Calculated properties

r2SCAN+rVV10 gives Y4C5(100) [Pbam] on top of LaRu2(100) [Fd-3m] a work of separation of 2.52 J/m2, a shortest nearest-neighbour distance across the interface of 1.89 Å and a Φ(Y4C5) − Φ(LaRu2) of -0.310 eV.
HSE06 + SOC predicts that Ga0.8125Al0.1875N/Ga0.75Al0.25N, (10−10) orientation, at the in-plane lattice constant of Ga0.8125Al0.1875N has a ΔEc (Ga0.75Al0.25N relative to Ga0.8125Al0.1875N) of 0.0649 eV, a computed band gap Eg of Ga0.8125Al0.1875N of 3.62 eV and a computed band gap Eg of Ga0.75Al0.25N of 3.74 eV.
r2SCAN+rVV10 with HSE06 band edges gives Immm K2PtS2(011) on Fd-3m Ge(111) a ΔEv (K2PtS2 relative to Ge) of -1.78 eV and a ΔEc (K2PtS2 relative to Ge) of -0.0485 eV.
r2SCAN+rVV10 predicts that TiN(100) [Fm-3m] on top of CoCr2O4(100) [Fd-3m] (remark: this method failed a lab check: work of separation) has a work of separation of 2.21 J/m2.
HSE06 + SOC predicts that InP0.8125As0.1875/In0.875Ga0.125As0.6875P0.3125, (001) orientation, at the in-plane lattice constant of InP has a ΔEc (In0.875Ga0.125As0.6875P0.3125 relative to InP0.8125As0.1875) of -0.226 eV, a ΔEv (InP0.8125As0.1875 relative to In0.875Ga0.125As0.6875P0.3125) of -0.272 eV, a computed band gap Eg of InP0.8125As0.1875 of 1.17 eV and a computed band gap Eg of In0.875Ga0.125As0.6875P0.3125 of 0.668 eV.
HSE06 + SOC predicts that Al0.0625In0.9375P/In0.125Al0.6875Ga0.1875As, (001) orientation, at the in-plane lattice constant of InP has a ΔEc (In0.125Al0.6875Ga0.1875As relative to Al0.0625In0.9375P) of 0.417 eV, a ΔEv (Al0.0625In0.9375P relative to In0.125Al0.6875Ga0.1875As) of -0.235 eV, a computed band gap Eg of Al0.0625In0.9375P of 1.48 eV and a computed band gap Eg of In0.125Al0.6875Ga0.1875As of 1.67 eV.
r2SCAN+rVV10 with HSE06 band edges gives Bi4Se3(0001) [R-3m] on top of Cu2CdSnTe4(101) [I-42m] (remark: this method failed a lab check: a barrier's change between two metals on one substrate) an Ec − EF at the interface of 0.368 eV and an EF − Ev at the interface of 0.144 eV.
r2SCAN+rVV10 with HSE06 band edges gives Rh(001) on CaWO4(001) (scheelite structure) an Ec − EF at the interface of 1.93 eV.
r2SCAN+rVV10 predicts that YSi2(10-11) [P6/mmm] on top of MoS2(0001) [P63/mmc] has a shortest nearest-neighbour distance across the interface of 2.76 Å and an interface dipole of -0.437 eV.
r2SCAN+rVV10 gives Pd(100) [Fm-3m] on top of TmNiSb(100) [F-43m] a shortest nearest-neighbour distance across the interface of 2.44 Å and an interface dipole of 1.48 eV.
r2SCAN+rVV10 with HSE06 band edges gives P42/mnm RuO2(100) on I41/amd Mg2NF(001) (remark: this method failed a lab check: a barrier's change between two metals on one substrate) an Ec − EF at the interface of 2.88 eV and an EF − Ev at the interface of 0.794 eV.
r2SCAN+rVV10 with HSE06 band edges gives the InS(100) [Pnnm]/AlP(110) [F-43m] interface a ΔEv (InS relative to AlP) of -0.929 eV and a ΔEc (InS relative to AlP) of -1.31 eV.
r2SCAN+rVV10 with HSE06 band edges predicts that the TlBiS2(10-14) [R-3m]/InP(100) [F-43m] interface, lattice match 4 has a ΔEv (TlBiS2 relative to InP) of 0.0843 eV and a ΔEc (TlBiS2 relative to InP) of -0.901 eV.
DFT (r2SCAN) gives YZr4N4 (I4/m) a compression modulus of 199 GPa.
r2SCAN with HSE06 band edges predicts that a Ga/InGaAs2(110) Schottky contact (remark: this method failed a lab check: a barrier's change between two contacts on one III–V crystal; this method failed a lab check: a barrier's change between two nitrides or other such compounds on Si or Ge) has an Ec − EF at the interface of 0.137 eV and an EF − Ev at the interface of 0.382 eV.
r2SCAN+rVV10 with HSE06 band edges predicts that FePt(001) [P4/mmm] on top of ZnSe(110) [F-43m] (remark: this method failed a lab check: a barrier's change between two metals on one substrate) has an Ec − EF at the interface of 0.562 eV and an EF − Ev at the interface of 1.78 eV.
r2SCAN+rVV10 predicts that SrBr2(001) [P4/n] on top of InP(100) [F-43m] has a work of separation of 0.376 J/m2, a shortest nearest-neighbour distance across the interface of 2.65 Å and an interface dipole of -0.406 eV.
r2SCAN+rVV10 gives CdTe(110) [F-43m] on top of ScPtSb(110) [F-43m] a work of separation of 1.40 J/m2, a shortest nearest-neighbour distance across the interface of 2.78 Å and an interface dipole of -0.176 eV.
HSE06 + SOC predicts that GaSb0.125As0.875/In0.1875Al0.6875Ga0.125As, (001) orientation, at the in-plane lattice constant of GaAs has a ΔEc (In0.1875Al0.6875Ga0.125As relative to GaSb0.125As0.875) of 0.249 eV, a ΔEv (GaSb0.125As0.875 relative to In0.1875Al0.6875Ga0.125As) of 0.537 eV, a computed band gap Eg of GaSb0.125As0.875 of 1.06 eV and a computed band gap Eg of In0.1875Al0.6875Ga0.125As of 1.84 eV.
DFT (r2SCAN) predicts that Sc4AlN3 (P63/mmc) has a misfit strain for the best symmetry-preserving match to GaN(0001) of 0.3 %, a minimum matching area on GaN(0001) within 2% lattice mismatch of 9 Å², an ε_misfit for the best simple lattice match to GaN(0001) without symmetry breaking of 0.3 % and an epitaxial strain on GaN(0001) (best simple match) of 0.3 %.
r2SCAN+rVV10 with HSE06 band edges gives NbSe2(0001) [P63/mmc] on top of CuSbS2(001) [Pnma] (remark: this method failed a lab check: a barrier's change between two metals on one substrate) an Ec − EF at the interface of 0.950 eV and an EF − Ev at the interface of 0.689 eV.
DFT (r2SCAN) gives Fe5Ir3 (P4/mmm) a compression modulus of 230 GPa.
r2SCAN with HSE06 band edges predicts that Ti3Lu on amorphous HfO2 (remark: a learned potential made the glass; doubtful) has an EF − Ev at the interface of 4.51 eV.
r2SCAN+rVV10 with HSE06 band edges gives the ZrO2(001) [P42/nmc]/InGaP2(001) [P-4m2] [zincblende (100)] interface a ΔEv (ZrO2 relative to InGaP2) of -4.13 eV and a ΔEc (ZrO2 relative to InGaP2) of -0.219 eV.
DFT (r2SCAN) gives Ti2SbP (P63/mmc) a magnetization M of 0.0 Bohr magnetons per atom.
r2SCAN+rVV10 predicts that I4/mmm Gd2BiO2(101) on Pnma TaVO5(100) (remark: this method failed a lab check: work of separation) has a work of separation of 1.84 J/m2.
HSE06 with r2SCAN's spin-orbit shift predicts that the PtSSe/In2Se3-tet vdW heterojunction has a computed band gap Eg of In2Se3-tet of 1.50 eV and a computed band gap Eg of PtSSe of 2.11 eV.
r2SCAN+rVV10 with HSE06 band edges gives the NaHF2(01-12) [R-3m]/HfO2(100) [Pca21] interface a ΔEv (NaHF2 relative to HfO2) of -3.55 eV and a ΔEc (NaHF2 relative to HfO2) of -0.180 eV.
r2SCAN+rVV10 predicts that Cmcm Sr2Ta2O7(010) on P-4m2 InGaAs2(100) [zincblende (110)] has a work of separation of 0.759 J/m2, a shortest nearest-neighbour distance across the interface of 2.35 Å and an interface dipole of -1.32 eV.
r2SCAN+rVV10 predicts that WP2(111) [Cmc21] on top of BaMg2P2(0001) [P-3m1] has a shortest nearest-neighbour distance across the interface of 2.24 Å and an interface dipole of 1.41 eV.
DFT (r2SCAN) predicts that La3ThAs4 (Cmmm) has a compression modulus of 78 GPa.
r2SCAN+rVV10 with HSE06 band edges gives the XeIF7(110) [I4/m]/HfO2(010) [Pbca] interface, lattice match 2 a ΔEv (XeIF7 relative to HfO2) of -0.847 eV and a ΔEc (XeIF7 relative to HfO2) of -2.16 eV.